Calculated properties

Task: estimate the HSE06 result for orthorhombic Ba2ZnBiSb (space group Cmc2_1).
Answer: average nearest-neighbor distance around Sb (CN = 2) 2.806 Å

Q: What does HSE06 give for Sr4MgZnSb2As2 (space group Cm)?
A: The average nearest-neighbor distance around Sb (CN = 2) is 2.945 Å and the average nearest-neighbor distance around As (CN = 2) is 2.642 Å.

Task: estimate the HSE06 result for monoclinic Fr2SbAs2 (space group C2/m).
Answer: average nearest-neighbor distance around Sb (CN = 2) 2.576 Å and average nearest-neighbor distance around As (CN = 2) 2.478 Å

Task: estimate the HSE06 result for monoclinic Ba2ZnAsSb (space group P2_1/m).
Answer: average nearest-neighbor distance around Sb (CN = 2) 2.726 Å

Task: estimate the PBEsol result for monoclinic ScSbS2 (space group C2/c).
Answer: average nearest-neighbor distance around Sb (CN = 2) 2.674 Å